hydrolysis in liquid water of the Si–O linkage of a Si(CH3)2(OH)-OSiH3 cluster representing a low-dielectric-constant organosilicate, 3 further explicit waters, in pure water, associative path
functional: r2SCAN-D4/SMD//B3LYP-D4
remark: this method missed its lab check; the change with temperature is unreliable
log10 of the Eyring rate constant per bond (s⁻¹) in pure water at 80 °C: -5.6
log10 of the Eyring rate constant per bond (s⁻¹) in pure water at 160 °C: -4.0

aqueous-phase scission of the hafnium–oxygen bond in Hf(OH)3-OHf(OH)3 (a molecular model for HfO2) by the Cl⁻ ion, 3 further explicit waters, etchant at 1 mol/L, a path on which the metal first binds the new group
functional: LC-ωPBE-D3(BJ)/SMD//B3LYP-D4
remark: this method missed its lab check; the change with temperature is unreliable; the metal has fewer neighbors than in many solids, so may react far more easily than its film; the metal may hold too few waters; ωB97M-V's barriers on metals are below measured ones; forms with a further bridge, which can be much lower, were left out
log10 of the pseudo-first-order Eyring rate constant per bond in s⁻¹ at 80 °C and 1 mol/L etchant: 3.1

aqueous MoO2(OH)-OMoO2OH + H2SO4 reaction (Mo–O cleavage, MoO3 cluster model), 3 further explicit waters, etchant at 1 mol/L, its parts already together, a path on which the metal first binds the new group
functional: r2SCAN-D4/SMD//B3LYP-D4
remark: this method missed its lab check; the change with temperature is unreliable; rough, as its top isn't a saddle; the metal has fewer neighbors than in many solids, so may react far more easily than its film; the metal may hold too few waters; ωB97M-V's barriers on metals are below measured ones; forms with a further bridge, which can be much lower, were left out
log10(k_Eyring/s⁻¹) per bond at 80 °C with 1 mol/L pre-associated etchant: 6.4
log10(k_Eyring/s⁻¹) per bond at 160 °C with 1 mol/L pre-associated etchant: 5.3

aqueous-phase scission of the Si-O linkage by H2F3⁻ in the Si(OSiH3)2(CH3)-OSiH3 cluster representing an organosilicate low-κ dielectric, 3 further explicit waters, etchant at 1 mol/L, associative path
functional: ωB97M-V/C-PCM//B3LYP-D4
remark: this method missed its lab check; the change with temperature is unreliable
log10 of the pseudo-first-order Eyring rate constant per bond in s⁻¹ at 80 °C and 1 mol/L etchant: 0.0

HF2⁻ attack on a Si(OH)3-OSiH3 cluster representing SiO2 with Si–O bond rupture in aqueous medium, 4 further explicit waters, etchant at 1 mol/L, associative path
functional: PBE0-D3(BJ)/SMD//B3LYP-D4
remark: this method missed its lab check; the change with temperature is unreliable
log10 of the pseudo-first-order Eyring rate constant per bond in s⁻¹ at 80 °C and 1 mol/L etchant: 3.4

Si–Si hydrolysis of SiH2(SiH3)-SiH3 (silicon cluster model, aqueous, HF-assisted), 3 further explicit waters, etchant at 1 mol/L, direct path with no adduct
functional: LC-ωPBE-D3(BJ)/SMD//B3LYP-D4
remark: this method missed its lab check; the change with temperature is unreliable
log10 of the pseudo-first-order Eyring rate constant per bond in s⁻¹ at 80 °C and 1 mol/L etchant: -10.8

reaction in water in which H2O2, acting with HCl, oxidizes the Ge–Si bond of Ge(SiH3)(OH)2-SiH3 (a molecular model of SiGe), 3 further explicit waters, etchant at 1 mol/L, its parts already together, multistep oxidation
functional: LC-ωPBE-D3(BJ)/SMD//B3LYP-D4
remark: this method missed its lab check; the change with temperature is unreliable; ωB97M-V's barriers for Ge and SiGe are far above those from measured etch rates
log10(k_Eyring/s⁻¹) per bond at 80 °C with 1 mol/L pre-associated etchant: -5.3

aqueous cleavage of the In-O bond of In(OH)2(H2O)-OGa(OH)2(H2O) (a cluster model of an oxide of In, Ga, Zn or Sn, such as IGZO or ITO) by HCl, 3 further explicit waters, etchant at 1 mol/L, its parts already together, a path on which the metal first binds the new group
functional: ωB97M-V/C-PCM//B3LYP-D4
remark: this method missed its lab check; the change with temperature is unreliable; the metal has fewer neighbors than in many solids, so may react far more easily than its film; the metal may hold too few waters; ωB97M-V's barriers on metals are below measured ones; forms with a further bridge, which can be much lower, were left out
log10(k_Eyring/s⁻¹) per bond at 80 °C with 1 mol/L pre-associated etchant: 5.9

the aqueous cleavage of the Si-O bond of Si(OH)2-O in the ring Si(OH)2O(SiH2O)4 (a cluster model of SiO2) by F⁻, 3 further explicit waters, etchant at 1 mol/L, associative path
functional: PBE0-D3(BJ)/SMD//B3LYP-D4
remark: this method missed its lab check; the change with temperature is unreliable
log10 of the pseudo-first-order Eyring rate constant per bond in s⁻¹ at 80 °C and 1 mol/L etchant: 2.5

aqueous cleavage of the Si-B bond of Si(OH)3-BH3⁻ (a cluster model of boron-doped silicon) by water, 3 further explicit waters, in pure water, direct path with no adduct
functional: PBE0-D3(BJ)/SMD//B3LYP-D4
remark: this method missed its lab check; the change with temperature is unreliable
log10 of the Eyring rate constant per bond (s⁻¹) in pure water at 80 °C: -7.0
log10 of the Eyring rate constant per bond (s⁻¹) in pure water at 160 °C: -5.0

aqueous Si(OSiH3)(OH)2-OSiH3 + HF reaction (Si–O cleavage, SiO2 cluster model), 4 further explicit waters, etchant at 1 mol/L, associative path
functional: PBE0-D3(BJ)/SMD//B3LYP-D4
remark: this method missed its lab check; the change with temperature is unreliable
log10 of the pseudo-first-order Eyring rate constant per bond in s⁻¹ at 80 °C and 1 mol/L etchant: 1.9

cleavage of the Si–C bond in Si(OH)3-CH2Si(OH)3 (model cluster for SiC or SiCO) by aqueous OH⁻, 3 further explicit waters, etchant at 1 mol/L, associative path
functional: ωB97M-V/C-PCM//B3LYP-D4
remark: this method missed its lab check; the change with temperature is unreliable
log10 of the pseudo-first-order Eyring rate constant per bond in s⁻¹ at 80 °C and 1 mol/L etchant: -1.3